Formula; System; Theory; Remark; Result
aqueous cleavage of the Sn-O bond of Sn(OH)3-OZn(OH)(H2O)2 (a cluster model of an oxide of In, Ga, Zn or Sn, such as IGZO or ITO) by HF with H3O⁺; 3 further explicit waters, etchant at 1 mol/L, its parts already together, a path on which the metal first binds the new group; ωB97M-V/C-PCM//B3LYP-D4; "this method missed its lab check; the change with temperature is unreliable; the metal has fewer neighbors than in many solids, so may react far more easily than its film; the metal may hold too few waters; ωB97M-V's barriers on metals are below measured ones; forms with a further bridge, which can be much lower, were left out"; decadic logarithm of the Eyring–Polanyi rate per bond in s⁻¹ at 80 °C with the pre-formed etchant complex at 1 mol dm⁻³ 5.1
hydrolytic cleavage of Si(CH3)F2-OSiH3 (model cluster for low-k SiOCH) at its Si–O bond with the aid of H3PO4 in aqueous medium; 3 further explicit waters, etchant at 1 mol/L, associative path; PBE0-D3(BJ)/SMD//B3LYP-D4; "this method missed its lab check; the change with temperature is unreliable"; "common logarithm of the transition-state theory (TST) rate per bond per second in 1 molar etchant at 80 °C 2.5; common logarithm of the transition-state theory (TST) rate per bond per second in 1 molar etchant at 160 °C 2.5"
oxidation of the Si–Sn bond in the SiGeSn cluster model SiH2(OH)-SnH3 by H2O2 in aqueous solution; 3 further explicit waters, etchant at 1 mol/L, multistep oxidation; ωB97M-V/C-PCM//B3LYP-D4; "this method missed its lab check; the change with temperature is unreliable"; common logarithm of the transition-state theory (TST) rate per bond per second in 1 molar etchant at 80 °C -1.3
aqueous-phase scission of the silicon–oxygen bond in Si(OH)F2-OSiH3 (a molecular model for SiO2) by HF; 6 further explicit waters, etchant at 1 mol/L, associative path; PBE0-D3(BJ)/SMD//B3LYP-D4; "this method missed its lab check; the change with temperature is unreliable"; common logarithm of the transition-state theory (TST) rate per bond per second in 1 molar etchant at 80 °C 5.2